The Rh_Cu-C_i pair in Cu [No. 225] (108-site supercell, pair separation 4.07 Å, 1 common host neighbor, C coordinated by 6 Cu) was studied in r2SCAN meta-GGA (remark: not checked against measurements; may not be converged with the k-mesh), where its binding energy (positive for attraction) equals 0.007 eV.

The Cu-S complex (substitutional Cu and off-center substitutional S on two Al sites) in Al [No. 225] (2.34 Å pair in a 108-site cell, parent sites 2.82 Å apart, no host atom common to both first shells, S–Al coordination number 4) was studied in PBEsol on rescaled r2SCAN geometries (remark: the same calculation in r2SCAN missed its lab check on indium's pairs in Cu and Ag; takes r2SCAN's k-mesh correction, which is too large for this functional; may include binding to the vacancy beside S; may not be converged with the k-mesh), where its binding energy (positive for attraction) equals 0.124 eV.

Within RPBE on r2SCAN+rVV10 geometries, Ag on free-standing pristine graphene under +4% biaxial strain (tensile) (remark: the same calculation in r2SCAN+rVV10 missed its lab check) is found to have a binding energy at the most stable site, relative to the free atom (positive = bound) of -0.27 eV and a transition-state energy for penetration relative to the free atom of 10.38 eV.

Within HSE06+rVV10 on r2SCAN+rVV10 geometries, single Cu atom on freestanding 1H-WSe$_{2}$ monolayer with an Se divacancy formed by removing the top and bottom Se atoms of one column (remark: the same calculation in r2SCAN+rVV10 missed its lab check) is found to have a binding energy at the most stable site, relative to the free atom (positive = bound) of 2.68 eV, a transition-state energy for penetration relative to the free atom of 0.18 eV, an energy at the global minimum site vs. adatom on the pristine sheet of -1.77 eV and a transition-state energy for passing through the sheet, relative to an adatom on the pristine sheet of 1.09 eV.

Within HSE06+rVV10 on r2SCAN+rVV10 geometries, one Pd atom on free-standing monolayer 1H-MoS2 with two neighbouring S vacancies in the upper face (remark: the same calculation in r2SCAN+rVV10 missed its lab check) is found to have a binding energy at the most stable site, relative to the free atom (positive = bound) of 4.08 eV, a transition-state energy for penetration relative to the free atom of 0.42 eV, an energy at the global minimum site vs. adatom on the pristine sheet of -1.93 eV and a transition-state energy for passing through the sheet, relative to an adatom on the pristine sheet of 2.58 eV.

Within HSE06+rVV10 on r2SCAN+rVV10 geometries, single Ta atom on suspended h-BN monolayer with a tetravacancy centred on one N whose 6 edge atoms are substituted by O (remark: the same calculation in r2SCAN+rVV10 missed its lab check) is found to have a binding energy at the most stable site, relative to the free atom (positive = bound) of 0.92 eV, a transition-state energy for penetration relative to the free atom of -0.30 eV, an energy at the global minimum site vs. adatom on the pristine sheet of -0.24 eV and a transition-state energy for passing through the sheet, relative to an adatom on the pristine sheet of 0.38 eV.

single Fe atom on freestanding monolayer h-BN with one B vacancy was studied in HSE06+rVV10 on r2SCAN+rVV10 geometries (remark: the same calculation in r2SCAN+rVV10 missed its lab check), where its binding energy at the most stable site, relative to the free atom (positive = bound) equals 8.46 eV, its transition-state energy for penetration relative to the free atom equals -7.51 eV, its energy at the global minimum site vs. adatom on the pristine sheet equals -8.47 eV and its transition-state energy for passing through the sheet, relative to an adatom on the pristine sheet equals -7.52 eV.

The N-O pair (interstitial N and O off-centre on a vacant Ir site) in Ir [Fm-3m] (108-site supercell, 5.10 Å apart, sharing no host neighbours, N beside 4 Ir, O beside 3 Ir) was studied in PBEsol on rescaled r2SCAN geometries (remark: not checked against measurements; may include binding to the vacancy beside O; the interaction reaches far, so further shells and periodic images may matter), where its binding energy (positive for attraction) equals 0.256 eV.

Within r2SCAN+rVV10, one Mn adatom on freestanding monolayer h-BN with a single V_B, in-plane lattice expanded by 6% biaxially (remark: this method missed its lab check) is found to have a binding energy at the most stable site, relative to the free atom (positive = bound) of 8.59 eV, a transition-state energy for penetration relative to the free atom of -8.58 eV, an energy relative to bulk Mn at its deepest site of -5.13 eV and an energy at the through-sheet saddle point with respect to bulk manganese of -5.12 eV.

lone ruthenium atom on a free-standing one-layer GaS membrane with one missing S atom in the top face was studied in HSE06+rVV10 on r2SCAN+rVV10 geometries (remark: the same calculation in r2SCAN+rVV10 missed its lab check), where its binding energy at the most stable site, relative to the free atom (positive = bound) equals 6.69 eV and its energy at the global minimum site vs. adatom on the pristine sheet equals -5.41 eV.

Re on pristine free-standing 1L h-BN (single atom) was studied in r2SCAN+rVV10 (remark: this method missed its lab check; a second code binds it more weakly), where its binding energy at the most stable site, relative to the free atom (positive = bound) equals 0.22 eV and its transition-state energy for penetration relative to the free atom equals 4.54 eV.

single Mo atom on freestanding monolayer 1H-WSe$_{2}$ with one W and its six coordinating Se atoms removed was studied in rev-vdW-DF2 on r2SCAN+rVV10 geometries (remark: the same calculation in r2SCAN+rVV10 missed its lab check; the empty opening is metastable), where its binding energy at the most stable site, relative to the free atom (positive = bound) equals 7.23 eV, its transition-state energy for penetration relative to the free atom equals -6.60 eV, its energy at the global minimum site vs. adatom on the pristine sheet equals -6.40 eV and its transition-state energy for passing through the sheet, relative to an adatom on the pristine sheet equals -5.77 eV.

Within rev-vdW-DF2 on r2SCAN+rVV10 geometries, one Bi atom on free-standing monolayer graphene with a single-hexagon pore of six missing atoms (remark: the same calculation in r2SCAN+rVV10 missed its lab check) is found to have a binding energy at the most stable site, relative to the free atom (positive = bound) of 6.19 eV and an energy at the global minimum site vs. adatom on the pristine sheet of -6.01 eV.

Within r2SCAN+rVV10, single Ga atom on freestanding monolayer 1H-WS$_{2}$ with one W and its six coordinating S atoms removed (remark: this method missed its lab check; the empty opening is metastable) is found to have a binding energy at the most stable site, relative to the free atom (positive = bound) of 6.54 eV, an energy relative to bulk Ga at its deepest site of -3.51 eV and an energy at the global minimum site vs. adatom on the pristine sheet of -5.58 eV.

single Cr atom on freestanding graphene containing a C monovacancy at 4% biaxial tension was studied in rev-vdW-DF2 on r2SCAN+rVV10 geometries (remark: the same calculation in r2SCAN+rVV10 missed its lab check), where its binding energy at the most stable site, relative to the free atom (positive = bound) equals 7.31 eV, its transition-state energy for penetration relative to the free atom equals -5.54 eV, its energy at the global minimum site vs. adatom on the pristine sheet equals -6.71 eV and its transition-state energy for passing through the sheet, relative to an adatom on the pristine sheet equals -4.94 eV.

one Sr atom on suspended graphene bearing a triple-vacancy defect was studied in r2SCAN+rVV10 (remark: this method missed its lab check), where its binding energy at the most stable site, relative to the free atom (positive = bound) equals 4.64 eV, its energy relative to bulk Sr at its deepest site equals -2.66 eV and its energy at the global minimum site vs. adatom on the pristine sheet equals -3.38 eV.

one Ni atom on free-standing graphene with a divacancy whose 4 rim atoms are replaced by N was studied in RPBE on r2SCAN+rVV10 geometries (remark: the same calculation in r2SCAN+rVV10 missed its lab check), where its binding energy at the most stable site, relative to the free atom (positive = bound) equals 6.74 eV and its energy at the global minimum site vs. adatom on the pristine sheet equals -5.98 eV.

isolated Bi atom on free-standing monolayer 1H-MoS$_{2}$ with one Re-for-Mo substitution was studied in r2SCAN+rVV10 (remark: this method missed its lab check), where its binding energy at the most stable site, relative to the free atom (positive = bound) equals 0.34 eV, its transition-state energy for penetration relative to the free atom equals 6.40 eV, its energy relative to bulk Bi at its deepest site equals 2.21 eV, its energy at the through-sheet saddle point with respect to bulk bismuth equals 8.94 eV, its energy at the global minimum site vs. adatom on the pristine sheet equals -0.01 eV and its transition-state energy for passing through the sheet, relative to an adatom on the pristine sheet equals 6.72 eV.

Within RPBE on r2SCAN+rVV10 geometries, isolated Au atom on a suspended pristine GaS monolayer (remark: the same calculation in r2SCAN+rVV10 missed its lab check) is found to have a binding energy at the most stable site, relative to the free atom (positive = bound) of 0.68 eV and a transition-state energy for penetration relative to the free atom of 1.39 eV.

single Ru atom on freestanding monolayer 1H-WSe$_{2}$ with one W and three adjacent Se atoms removed from the upper face was studied in rev-vdW-DF2 on r2SCAN+rVV10 geometries (remark: the same calculation in r2SCAN+rVV10 missed its lab check), where its binding energy at the most stable site, relative to the free atom (positive = bound) equals 7.47 eV, its transition-state energy for penetration relative to the free atom equals -6.29 eV, its energy at the global minimum site vs. adatom on the pristine sheet equals -4.96 eV and its transition-state energy for passing through the sheet, relative to an adatom on the pristine sheet equals -3.78 eV.

Within rev-vdW-DF2 on r2SCAN+rVV10 geometries, a pristine free-standing h-BN monolayer with one Cl atom on its surface (remark: barely checked against measurements) is found to have a binding energy at the most stable site (relative to the free atom, positive if bound) of 0.74 eV and an energy relative to ½ Cl2 (at its deepest site) of 0.67 eV.

Within rev-vdW-DF2 on r2SCAN+rVV10 geometries, single Al atom on freestanding graphene containing a C monovacancy at 2% biaxial tension (remark: the same calculation in r2SCAN+rVV10 missed its lab check) is found to have a binding energy at the most stable site, relative to the free atom (positive = bound) of 6.01 eV, a transition-state energy for penetration relative to the free atom of -5.26 eV, an energy at the global minimum site vs. adatom on the pristine sheet of -4.70 eV and a transition-state energy for passing through the sheet, relative to an adatom on the pristine sheet of -3.96 eV.

Within rev-vdW-DF2 on r2SCAN+rVV10 geometries, one Sn atom on free-standing graphene with a divacancy (remark: the same calculation in r2SCAN+rVV10 missed its lab check) is found to have a binding energy at the most stable site, relative to the free atom (positive = bound) of 3.32 eV and an energy at the global minimum site vs. adatom on the pristine sheet of -2.85 eV.

Within RPBE on r2SCAN+rVV10 geometries, single Ta adatom on a free-standing pristine 1T-HfSe$_{2}$ monolayer (remark: the same calculation in r2SCAN+rVV10 missed its lab check; may not be converged) is found to have a binding energy at the most stable site, relative to the free atom (positive = bound) of 4.39 eV and a transition-state energy for penetration relative to the free atom of -3.09 eV.

Within RPBE on r2SCAN+rVV10 geometries, h-BN monolayer, free-standing, with a 21.8° tilt grain boundary of 5- and 7-membered rings with like-atom B-B bonds, and one Sn atom (remark: the same calculation in r2SCAN+rVV10 missed its lab check) is found to have a binding energy at the most stable site, relative to the free atom (positive = bound) of 0.38 eV, a transition-state energy for penetration relative to the free atom of 5.02 eV, an energy at the global minimum site vs. adatom on the pristine sheet of -0.34 eV and a transition-state energy for passing through the sheet, relative to an adatom on the pristine sheet of 5.06 eV.

one Hf atom on free-standing monolayer 1H-MoS2 with two neighbouring S vacancies in the upper face was studied in rev-vdW-DF2 on r2SCAN+rVV10 geometries (remark: the same calculation in r2SCAN+rVV10 missed its lab check), where its binding energy at the most stable site, relative to the free atom (positive = bound) equals 6.64 eV, its transition-state energy for penetration relative to the free atom equals -2.86 eV, its energy at the global minimum site vs. adatom on the pristine sheet equals -4.03 eV and its transition-state energy for passing through the sheet, relative to an adatom on the pristine sheet equals -0.25 eV.

one W atom on free-standing monolayer 1H-MoS2 with Nb in place of one Mo was studied in r2SCAN+rVV10 (remark: this method missed its lab check; a lower state that displaces an atom of the sheet isn't counted), where its binding energy at the most stable site, relative to the free atom (positive = bound) equals 4.13 eV, its energy relative to bulk W at its deepest site equals 4.23 eV and its energy at the global minimum site vs. adatom on the pristine sheet equals -2.21 eV.

Within PBEsol on rescaled r2SCAN geometries, the Ti-H pair (Ti on Mo's site and interstitial H) in Mo [Im-3m] (108-site supercell) (remark: not checked against measurements) is found to have a binding energy of the lowest-energy configuration found (positive = attractive) of 0.224 eV.

Within HSE06+rVV10 on r2SCAN+rVV10 geometries, single Cd atom on suspended single-layer 1T-PtSe$_{2}$ with one V_Se in the top face (remark: the same calculation in r2SCAN+rVV10 missed its lab check) is found to have a binding energy at the most stable site, relative to the free atom (positive = bound) of 1.64 eV, a transition-state energy for penetration relative to the free atom of 0.52 eV, an energy at the global minimum site vs. adatom on the pristine sheet of -1.38 eV and a transition-state energy for passing through the sheet, relative to an adatom on the pristine sheet of 0.77 eV.

one Cr atom on suspended single-layer 1H-MoTe$_{2}$ containing one Mo vacancy was studied in RPBE on r2SCAN+rVV10 geometries (remark: the same calculation in r2SCAN+rVV10 missed its lab check), where its binding energy at the most stable site, relative to the free atom (positive = bound) equals 6.67 eV, its transition-state energy for penetration relative to the free atom equals -1.98 eV, its energy at the global minimum site vs. adatom on the pristine sheet equals -6.02 eV and its transition-state energy for passing through the sheet, relative to an adatom on the pristine sheet equals -1.33 eV.

Within HSE06+rVV10 on r2SCAN+rVV10 geometries, 1H-MoTe$_{2}$ monolayer, free-standing, with one top-side Te point vacancy and one Bi atom (remark: the same calculation in r2SCAN+rVV10 missed its lab check) is found to have a binding energy at the most stable site, relative to the free atom (positive = bound) of 4.23 eV, a transition-state energy for penetration relative to the free atom of 1.57 eV, an energy at the global minimum site vs. adatom on the pristine sheet of -3.76 eV and a transition-state energy for passing through the sheet, relative to an adatom on the pristine sheet of 2.04 eV.

Within r2SCAN+rVV10, one Cu atom on suspended single-layer 1H-MoTe$_{2}$ containing one Mo vacancy (remark: this method missed its lab check) is found to have a binding energy at the most stable site, relative to the free atom (positive = bound) of 4.69 eV, an energy relative to bulk Cu at its deepest site of -0.56 eV and an energy at the global minimum site vs. adatom on the pristine sheet of -2.94 eV.